Computed values

SnPt4Te10 in C2/m, at 3 GPa by r2SCAN+D3(BJ) => lattice constant a 22.19 Å, unit-cell edge length b 4.038 Å, unit-cell edge length c 8.754 Å, D_calc 9.711 g/cm^3, average nearest-neighbor distance ⟨dNN⟩ 2.703 Å, mean distance between the tellurium site and the 3 closest atoms 2.734 Å
Mg5CrNi2O8 in P4/mmm by r²SCAN => lattice constant a 4.230 Å, unit-cell edge length c 8.354 Å, D_calc 4.653 g/cm^3, average nearest-neighbor distance ⟨dNN⟩ 2.061 Å
Ba4Ni in Fdd2, -1% (001) biaxial strain by r²SCAN => lattice constant a 14.74 Å, unit-cell edge length b 15.09 Å, unit-cell edge length c 9.219 Å, D_calc 3.939 g/cm^3, average nearest-neighbor distance ⟨dNN⟩ 3.054 Å, min. Ni–1NN distance 3.011 Å
chalcopyrite CuInTe2 by r²SCAN => lattice constant a 6.233 Å, unit-cell edge length c 12.48 Å, D_calc 5.938 g/cm^3, average nearest-neighbor distance ⟨dNN⟩ 2.645 Å [experimental value: a = 6.179, c = 12.365 Å (chalcopyrite, 298 K), density 6.02 g/cm³ (298 K)]
Ga6NP5 in P3m1 by r²SCAN => lattice constant a 3.760 Å, unit-cell edge length c 18.38 Å, D_calc 4.334 g/cm^3, average nearest-neighbor distance ⟨dNN⟩ 2.255 Å, min. Ga–1NN distance 1.959 Å, distance from gallium to the furthest atom in its first coordination sphere 2.354 Å
MnCuZn6 in P4/mmm, +3% (001) biaxial strain by GGA-PBEsol => lattice constant a 3.997 Å, unit-cell edge length c 6.692 Å, D_calc 7.933 g/cm^3, average nearest-neighbor distance ⟨dNN⟩ 2.600 Å, min. Zn–1NN distance 2.594 Å, distance from zinc to the furthest atom in its first coordination sphere 2.826 Å
Sc2NiAlO6 in R3 by r²SCAN => lattice constant a 5.109 Å, unit-cell edge length c 13.31 Å, D_calc 4.495 g/cm^3, average nearest-neighbor distance ⟨dNN⟩ 1.940 Å
La6CoSn2 in P-62m by r²SCAN => lattice constant a 8.464 Å, unit-cell edge length c 4.475 Å, D_calc 6.757 g/cm^3, average nearest-neighbor distance ⟨dNN⟩ 3.170 Å, min. Co–1NN distance 2.912 Å, distance from cobalt to the furthest atom in its first coordination sphere 2.912 Å